Calculated properties

Task: estimate the r2SCAN+rVV10 result for a film of Im-3m W(110) on Pm-3m LaAlO<sub>3</sub>(110).
Answer: shortest distance across 2.17 Å and interface dipole 1.53 eV

Q: What does r2SCAN+rVV10 give for a Zn(0001) coating on InTaO<sub>4</sub>(010)?
A: The spacing is 2.27 Å.

Q: What does DFT (r2SCAN) give for the crystalline Os/Al<sub>2</sub>O<sub>3</sub> interface, with 4.5 interfacial O atoms per nm² (remark: a learned potential made the glass; this method failed its lab check)?
A: The effective work function is 5.537 eV.

Task: estimate the r2SCAN+rVV10 result for Pnma NiGe(001) on Pca21 CoAsS(010) (remark: this method failed a lab check: work of separation).
Answer: work of separation 1.46 J/m²